With r²SCAN, we obtain for an O atom (bonded to 1 In, 2 Ga and 1 Zn; 3.90 Å from the defect) at interstitial H (charge +1; as a hydroxyl; nearest metals Zn at 2.5 Å, In at 2.6 Å, Zn at 2.6 Å, In at 2.8 Å and In at 3.0 Å) in amorphous InGaZnO4 of low density (4.75 g/cm³) (remark: such values missed their lab check; a learned potential made the glass) a nuclear quadrupole coupling constant C_Q of ¹⁷O of -3.40 MHz and an asymmetry parameter η of the electric field gradient tensor of 0.77.